[DFT (PBE)] NiAg2Al3 [P4/mmm]: compression modulus = 106 GPa
[EAM (force field)] Co4Al3Fe [Im-3m]: compression modulus = 158 GPa
[EAM (force field)] Ni2Cu5 [C2/m]: compression modulus = 151 GPa
[DFT (PBEsol)] ordered Sn0.25Ge0.75O2 [C2]: compression modulus = 14 GPa
[PET-OMat-S (machine-learned potential)] ordered Sn0.5Ge0.5 [F-43m]: compression modulus = 43 GPa
[SevenNet-l3i5 (machine-learned potential)] Ti7NbC4 [R3m]: compression modulus = 124 GPa
[DFT (PBE)] Al6As4SbP [Cm]: compression modulus = 66 GPa
[PET-MAD-S 1.6 (machine-learned potential)] MgO [Fm-3m]: compression modulus = 163 GPa [experiment: bulk modulus 162 GPa (periclase, 298 K)]
[SevenNet-0 (machine-learned potential)] Hf2TiVO8 [Cm]: compression modulus = 153 GPa
[SevenNet-l3i5 (machine-learned potential)] Hf2TiC3 [Immm]: compression modulus = 240 GPa
[DFT (PBEsol)] ordered Mg0.2Cd0.8Se [I-4m2]: compression modulus = 51 GPa
[MACE-MPA-0+D3(BJ) (machine-learned potential)] Ca2TiSnO6 [P4/mmm]: compression modulus = 178 GPa
[PET-MAD-S 1.6 (machine-learned potential)] SnGe3HfSiN8 [Pm]: compression modulus = 139 GPa
[DFT (PBEsol)] ordered GaSb0.25As0.75 [P-43m]: compression modulus = 63 GPa
[PET-MAD-S 1.6 (machine-learned potential)] HgSnNP [P3m1]: compression modulus = 71 GPa
[Stillinger-Weber (force field)] Cd6SeS5 [P31m]: compression modulus = 60 GPa
[PBE+D3(BJ)] Sn3ZnO4 [Pmm2]: compression modulus = 32 GPa
[DFT (PBE)] ordered Hf0.5Ti0.5N [P4/nmm]: compression modulus = 257 GPa
[PBE+D3(BJ)] HfSnS2Se2 [P2/m]: compression modulus = 35 GPa
[DFT (PBE)] InAl3O6 [R3]: compression modulus = 200 GPa
[DFT (PBEsol)] Si3GeSn2 [I-4m2]: compression modulus = 67 GPa
[rigid-ion Morse (force field)] ordered Mg0.5Zn0.5Al2O4 [F-43m]: compression modulus = 219 GPa
[PW91] Na2HF [P4/mmm]: compression modulus = 34 GPa
[MACE-MPA-0 (machine-learned potential)] ScMnAu4 [C2/m]: compression modulus = 121 GPa